DFT results

Task: estimate the DFT (PBEsol) result for a freestanding sheet of TaSnSe$_{4}$ (uniaxially strained by +3% along a shortest lattice vector).
Answer: work function φ 5.32 eV

Task: estimate the DFT (r2SCAN) result for a freestanding sheet of ZnGeSe$_{3}$ (remark: doubtful).
Answer: work function φ 6.36 eV